Simulation summary

When HfMn₂Ga₄ in No. 71 is calculated with r²SCAN (remark: doubtful), the volume is 15.9 Å³ per atom.
We ran r²SCAN on MgZn3W4O16 in C2 and found that its formation energy is -2.28 eV per atom.